Calculated properties

| compound | space group | case | theory | remark | result | experimental value |
|---|---|---|---|---|---|---|
| SnO2 | P3221 | P = 8 GPa | DFT (PBE) | - | relative volume variation -27.76 % | - |
| HfGeSi | F222 | - | DFT (PBEsol) | - | formation energy from the elements -0.56 eV per atom | - |
| SnHfO4 | Cmmm | in the SnGeO4 lattice | PBE0@PBE | - | calculated band gap 5.71 eV | - |
| Ag5CuSn2 | Pm | - | DFT (PBEsol) | - | a 5.047 Å; lattice parameter b 4.705 Å; lattice parameter c 5.893 Å; crystallographic density Dx 9.972 g cm⁻³; average nearest-neighbor distance ⟨dNN⟩ 2.849 Å; β (conventional cell) 90.34 degrees | - |
| MgIn2HfO6 | P-3m1 | +0.75% strain applied along the [11-20] axis | DFT (r2SCAN) | - | average electron effective mass 0.33 m_e | - |
| CdSiAs2 | R3m | -2.4% biaxial strain in the (0001) plane | DFT (PBE) | - | density of states within about 0.2 eV of the Fermi energy 0.317 states/eV per atom | - |
| rutile HfO2 | - | - | DFT (r2SCAN) | - | crystallographic density Dx 9.274 g cm⁻³; average nearest-neighbor distance ⟨dNN⟩ 2.087 Å; a 4.838 Å; lattice parameter c 3.220 Å; mean bond length between the Hf site and its 6 nearest neighbours 2.090 Å | HfO2 (tetragonal, P42/nmc): density = 10 g/cm³ (high-temperature form) |
| Zn2GaAl3 | Pmmm | at 3 GPa | revPBE | - | density of states within about 0.2 eV of the Fermi energy 0.381 states/eV per atom | - |
| arsenopyrite FeAsS | - | [100]–[010] shear strain: +2.25% | WC | doubtful | average electron effective mass 2.93 m_e | - |
| PtNiCu2 | C2/m | - | DFT (PBE) | - | a 8.671 Å; lattice parameter b 2.675 Å; lattice parameter c 4.465 Å; crystallographic density Dx 12.46 g cm⁻³; average nearest-neighbor distance ⟨dNN⟩ 2.562 Å; β (conventional cell) 101.4 degrees | - |
| SnSi4C5 | R3m | -1% biaxial strain in the (10-10) plane | DFT (LDA) | - | lattice parameter c 38.56 Å; crystallographic density Dx 4.367 g cm⁻³; average nearest-neighbor distance ⟨dNN⟩ 1.877 Å; distance from tin to the closest atom in its first coordination shell 2.032 Å; largest Sn–ligand distance in the first coordination shell 2.155 Å; ε⊥ (normal to the (10-10) plane) 0.427 % | - |
| Cs2YAgF6 | Fm-3m | - | DFT (PBE) | doubtful | hole effective mass (harmonic mean over directions) 2.511 m_e | - |
| ordered Sn0.25Ge0.25Si0.5O2 | C2 | -1% strain applied along the [100] axis | DFT (PBE) | - | average electron effective mass 0.61 m_e | - |
| AlB3N4 | C2/m | (001) biaxial strain, ε = +1% | rVV10 | - | V/N 9.5 Å3/atom | - |
| Y2O3 | P-421c | (110) biaxial strain, ε = +0.8% | DFT (r2SCAN) | doubtful | hole effective mass (harmonic mean over directions) 3.345 m_e | - |
| Zn3InAlO6 | R3m | (0001) biaxial strain, ε = -2% | DFT (PBE) | - | E(ε) − E(0) 8.045 meV/atom; mean in-plane stress (negative in compression) -5.331 GPa | - |